Computed values

With DFT-PBE, we obtain for LiGdOS (P4/nmm, tetragonal) (-1% (001) biaxial strain) a largest on-site spin moment of 6.770 μ_B, an E_strained − E_unstrained of 1.943 meV atom⁻¹ and a ⟨σ∥⟩ (tension positive) of -1.755 GPa. With DFT-PBEsol, we obtain for fcc Ir (Fm3̄m, cubic) a B0 of 386 GPa. When it is measured, the bulk modulus is 371 GPa (polycrystal, 298 K). With SevenNet-l3i5+D3(BJ) (machine-learned potential), we obtain for ordered Hg₀.₅Zn₀.₅S (P3m1, trigonal) a C44 of 16.33 GPa, a Poisson's ratio (Voigt–Reuss–Hill average) of 0.369, a longitudinal acoustic velocity (polycrystalline average) of 3.805 km s⁻¹, an aggregate shear-wave velocity VS of 1.734 km s⁻¹ and a Debye temperature derived from elastic moduli of 205.7 K. With HSE03, we obtain for AgFeO2 (Cmcm) (+3% uniaxial strain along [100], other dimensions held) a magnetization M of 0.00 μB per atom. With EAM (force field), we obtain for FeCo2Ni (P-6m2) a C44 of 50.94 GPa, a Poisson's ratio (Voigt–Reuss–Hill average) of 0.347, a longitudinal acoustic velocity (polycrystalline average) of 5.279 km s⁻¹, an aggregate shear-wave velocity VS of 2.558 km s⁻¹ and a Debye temperature derived from elastic moduli of 383.1 K. With DFT-PBE, we obtain for Mn₃Se₂ (P4mm, tetragonal) (shear strain of +6.75% between the [100] and [001] directions) a D(E) averaged from about 0.2 eV below to about 0.2 eV above EF of 0.727 states/eV per atom, a spin polarization near EF of -26.76 % and a largest on-site spin moment of 2.438 μ_B. With DFT-PBEsol, we obtain for Mo₂Ru₃ (P3̄m1, trigonal) (at p = 2.5 GPa) a D(E) averaged from about 0.2 eV below to about 0.2 eV above EF of 0.972 states/eV per atom. Calculations on MgLiSn (F4̄3m, cubic) (uniaxial [111] strain of +3%, laterally clamped) with DFT-PBEsol yield a D(E) averaged from about 0.2 eV below to about 0.2 eV above EF of 0.443 states/eV per atom, an avg. Fermi velocity vF of 8.165 10⁵ m/s and an E_strained − E_unstrained of 2.717 meV atom⁻¹. With DFT (LDA), we obtain for PtAl4 (Ccce) an average volume per atom of 17.1 A^3/atom. Calculations on Mn2Te3 (R-3) with PET-OMat-S (machine-learned potential) yield an average volume per atom of 25.7 A^3/atom. Calculations on MnGeN₂ (P3m1, trigonal) (+2% (0001) biaxial strain) with HSEsol (remark: not the ground state) yield a magnetization M of 1.22 μB per atom. Calculations on In3P2Sb (Imm2) with PBE+D3(BJ) yield a B0 of 55 GPa. With PBE0, we obtain for Pb₂TiSnO₆ (Fm3̄m, cubic) a computed E_gap of 4.89 eV. With DFT-PBEsol, we obtain for Pb₂ZrTiO₆ (Pmm2, orthorhombic) (remark: doubtful) an electron effective mass m* of 1.01 m₀. With DFT-PBE, we obtain for Ba₂TiTaO₆ (P4/mmm, tetragonal) (-3% (001) biaxial strain) a D(E) averaged from about 0.2 eV below to about 0.2 eV above EF of 0.224 states/eV per atom, an E_strained − E_unstrained of 29.58 meV atom⁻¹ and a ⟨σ∥⟩ (tension positive) of -12.44 GPa. With DFT (LDA), we obtain for AgScF₄ (R3̄m, rhombohedral) (constrained to the NaScF₄ lattice) a directional harmonic mean hole mass ⟨1/mh*⟩⁻¹ of 2.558 m₀.